When the (001) surface of UB12 (Fm-3m) (11.1 Å film) is calculated with rVV10 (remark: doubtful: it includes the strain energy of another functional's geometry), the specific surface energy is 4.10 J/m^2.
We ran HSEsol on La5Cu4Zn(110) (P4/mmm) (7.6 Å thick layer) (remark: doubtful: it includes the strain energy of another functional's geometry) and found that its specific surface energy is 0.92 J/m^2.
When AuCd-type MoPt(110) (8.1 Å thick layer) is calculated with PBEsol, the specific surface energy is 3.07 J/m^2.
When Au3Sn2Ge2(001) (C2/m) (12.5 Å thick layer) is calculated with AM05 (remark: doubtful: it includes the strain energy of another functional's geometry), the specific surface energy is 0.77 J/m^2.
We ran MS-PBEl on HfTaAg(101) (P4/nmm) (12.8 Å thick layer) (remark: doubtful: it includes the strain energy of another functional's geometry) and found that its specific surface energy is 2.03 J/m^2.
When Co4PdNi(110) (Amm2) (5.4 Å thick layer) is calculated with PBEsol, the specific surface energy is 2.65 J/m^2.
When the (100) surface of WPd2 (Immm) (4.1 Å film) is calculated with rMS-RPBEl (remark: doubtful: it includes the strain energy of another functional's geometry), the specific surface energy is 2.44 J/m^2.
When KCdAs(100) (P4/nmm) (11.3 Å thick layer) is calculated with optB88-vdW (remark: doubtful: it includes the strain energy of another functional's geometry), the specific surface energy is 0.58 J/m^2.
We ran HSE06 on the (10-10) surface of BaTiV2O8 (P-3m1) (14.3 Å film) and found that its specific surface energy is 1.18 J/m^2.
When YFeF6(100) (C2/m) (10.5 Å thick layer) is calculated with HSE06 (remark: doubtful: it includes the strain energy of another functional's geometry), the specific surface energy is 0.92 J/m^2.
We ran PBEsol+D3 on the (100) surface plane of rubidium tin trichloride (RbSnCl3) (P2_1/m) (11.0 Å thick layer) (remark: doubtful: it includes the strain energy of another functional's geometry) and found that its specific surface energy is 0.28 J/m^2.
When Fe2CoNi3(100) (Cmmm) (5.2 Å thick layer) is calculated with MACE-MPA-0 (machine-learned potential), the specific surface energy is 2.39 J/m^2.
We ran HSE06 on RbMgRhCl6(11-20) (P312) (12.5 Å thick layer) and found that its specific surface energy is 0.32 J/m^2.
When the (0001) surface plane of cobalt (Co) (P6/mmm) (8.0 Å thick layer) is calculated with HISS (remark: doubtful: it includes the strain energy of another functional's geometry), the specific surface energy is 0.26 J/m^2. Measurements on Co (phase not stated) find a mean surface energy of 2.282 J/m² (high temperature, printed temperature unit doubtful).
We ran HSE06 on Si7C(100) (I-42m) (12.9 Å thick layer) (remark: doubtful: it includes the strain energy of another functional's geometry) and found that its specific surface energy is 1.88 J/m^2.
We ran PBEsol+D3(BJ) on In2Ga3P2Sb3(010) (Cm) (4.2 Å thick layer) (remark: doubtful: it includes the strain energy of another functional's geometry) and found that its specific surface energy is 0.69 J/m^2.
We ran HISS on the (010) surface plane of copper germanium sulfide (Cu2GeS3) (Cmc2_1) (9.6 Å thick layer) (remark: doubtful: it includes the strain energy of another functional's geometry) and found that its specific surface energy is 0.35 J/m^2.
We ran AM05 on In2F3(010) (C2/m) (4.3 Å thick layer) and found that its specific surface energy is 0.26 J/m^2.
When the (100) surface of Mg2C3 (C2/m) (4.7 Å film) is calculated with PET-MAD-S 1.6 (machine-learned potential), the specific surface energy is 1.40 J/m^2.
When the (10-10) surface of Sc2Zn3Al (P63/mmc) (13.6 Å film) is calculated with PBEsol, the specific surface energy is 1.49 J/m^2.
We ran r2SCAN on CaMg2Cu2(010) (Cmc2_1) (9.0 Å thick layer) and found that its specific surface energy is 0.64 J/m^2.
We ran r²SCAN+SOC on Pb2SSe(100) (P4/nmm) (13.0 Å thick layer) and found that its specific surface energy is 0.23 J/m^2.
When the (100) surface of YbMn2Ge2 (I4/mmm) (7.8 Å film) is calculated with optB86b-vdW (remark: doubtful: it includes the strain energy of another functional's geometry), the specific surface energy is 1.74 J/m^2.
We ran r2SCAN on the (110) surface of In5Sn6 (C2/m) (5.4 Å film) and found that its specific surface energy is 0.35 J/m^2.